DFT results

Ca3GeSe4 (P4/mmm), on the lattice of Ca3SnSe4 / PBEsol / calculated band gap 1.0 eV
Pd3Se4 (Fd-3m), on the lattice of Mn3Se4 / BEEF-vdW / calculated band gap 0.0 eV